First-principles data

Task: estimate the PBEsol result for a nanosheet of AlIn4GaTe3Se3 (-0.75% biaxial strain in its plane).
Answer: energy relative to the unstrained structure 1.182 meV/atom and average in-plane stress (tensile positive) -0.550 N/m

Task: estimate the PET-OMat-S (machine-learned potential) result for Ag3Cu3Al2 (R-3m).
Answer: Hill shear modulus 26.34 GPa, Young's modulus (Voigt–Reuss–Hill average) 73.16 GPa, elastic tensor component C11 180.9 GPa, elastic tensor component C12 82.15 GPa, elastic tensor component C13 67.23 GPa and elastic tensor component C33 191.2 GPa

Q: What does HSE06@PBE give for Te2MoO9 (Cmmm)?
A: The calculated band gap is 1.72 eV.

In experiments on Si3N4 (amorphous), the band gap is 5.0 eV (298 K).
Q: What does PBEsol give for beta-Si3N4?
A: The calculated band gap is 4.11 eV.

Task: estimate the revTPSS result for TaWMoP3 (P3m1).
Answer: density of electronic states g(E) within roughly 0.2 eV on either side of the Fermi level 0.424 states/eV per atom

Task: estimate the PBE result for W2CoNi (Pmmm).
Answer: cell length a 2.670 angstrom, lattice parameter b 3.733 angstrom, lattice parameter c 5.329 angstrom, crystallographic density Dx 15.18 g/cm3, ⟨dNN⟩ 2.645 angstrom and min. Co–1NN distance 2.646 angstrom

Q: What does PBE give for C14 Ta2Ni3Si?
A: The volume is 13.0 A^3/atom.

Q: What does HSE06@PBE give for Cd2SnSiN4 (Pc) (+1.5% shear strain between [010] and [001])?
A: The calculated direct band gap is 1.611 eV.

Q: What does PET-OMat-S (machine-learned potential) give for BaSnS2 (R-3m)?
A: The bulk modulus B is 45 GPa.

Q: What does WC give for SrPb3S2Se2 (R-3m)?
A: The me* is 0.18 mₑ.

Q: What does PBEsol give for Mg2HfSiO6 (R3)?
A: The Hill shear modulus is 94.37 GPa, the Young's modulus (Voigt–Reuss–Hill average) is 237.1 GPa, the elastic tensor component C11 is 348.3 GPa, the elastic tensor component C12 is 143.9 GPa and the elastic tensor component C13 is 74.25 GPa.

Task: estimate the PBEsol result for Sr2HfZrO6 (Amm2).
Answer: me* 0.66 mₑ